Simulation summary

Y2ScAlO6 (space group R-3), +0.8% uniaxial strain along [0001] / TPSS / calculated band gap: 4.68 eV
Y2NBi (space group P4/nmm), shear strain of +6.75% between the [100] and [001] directions / DFT-r2SCAN / calculated band gap: 0.00 eV
TiMnAs (space group P-62m), spins up-up-down / v2-sregTM / net magnetic moment: 0.10 μB/atom
HgGa2Te2Se2 (space group P1) / DFT-r2SCAN / transverse speed of sound in a polycrystal: 1.756 km/s / elastic Debye temperature: 188.1 K
Ca2TeF2 (space group P-3m1), -0.5% isotropic strain within the (11-20) plane / MACE-MPA-0 (machine-learned potential) / energy relative to the unstrained cell: 0.300 meV/atom / mean in-plane stress, positive in tension: -0.455 GPa
SnGeBi4Se8, 2D slab, biaxial strain ε∥ = +1% / HSE06+D3(BJ) (remark: doubtful: the run may have ended in a false, metastable or unconverged electronic or spin state) / calculated band gap: 0.30 eV
Ni2SnSb (space group Amm2) / mBEEF (remark: doubtful) / density of states within about 0.4 eV of the Fermi level: 0.454 states/eV per atom
TaMo4Se10 (space group P1), under 1.5 GPa / HSE06+D3(BJ) / density of states within about 0.4 eV of the Fermi level: 0.245 states/eV per atom
Ti3TaC3 (space group Cmcm), +1.6% isotropic strain within the (010) plane / DFT-HSE06 / volume: 11.7 Å³/atom
LiSmS2 (space group P4/mmm) / DFT-PBEsol / volume: 20.8 Å³/atom
LaSr3Pd (space group I4mm) / r2SCAN+SOC / formation energy: -0.21 eV/atom
Ti5NbCu6 (space group Immm) / vdW-DF3-opt2 (remark: doubtful: it includes the strain energy of another functional's geometry) / formation energy: -0.07 eV/atom